Simulation summary

- gas-phase reaction Mo(EtCp)(CO)2(NO) + H2 → MoH(CO)2(NO) + EtCpH: CCSD(T)//PBE0-D3(BJ) (remark: not checked against measurements) enthalpy change of the reaction at 298 K 322.8 kJ/mol
- gas-phase reaction WF6 + H2O → WF5(OH) + HF: PBE0-D3(BJ) (remark: not checked against measurements) enthalpy change of the reaction at 298 K 15.3 kJ/mol, entropy of reaction at 298 K and 1 bar 22 J/(mol K)
- the gas-phase oxidative addition Mo(CO)5 + H2O → MoH(OH)(CO)5: r2SCAN-D4//ωB97X-D3(BJ) (remark: the same calculation in ωB97M-V missed its lab check on transition metals' reaction enthalpies) ΔH of reaction at 298 K 28.1 kJ/mol
- gas-phase reaction SiI4 → SiI2 + I2: r2SCAN-D4//PBE0-D3(BJ) (remark: not checked against measurements) molar reaction enthalpy at 298 K 282.9 kJ/mol